Compound  Space group  measured  Method  Remark  Bulk modulus [GPa]
VInC₂  No. 160  -  PBEsol  -  148
Al₄Cd  No. 166  -  PBE  -  64
ReMo₂  No. 69  -  vdW-DF-cx  -  315
Al₄AsP₃  No. 221  -  GFN1-xTB (tight binding)  -  90
Ag (metallic silver)  No. 225  bulk modulus = 105 GPa  WC  -  122
Ir₂WMoO₈  No. 2  -  PET-OMat-S (machine-learned potential)  -  229
MoSi₃C₄  No. 215  -  PET-OMat-S (machine-learned potential)  not the ground state  195
PbCa₂BaO  No. 123  -  PBE  -  43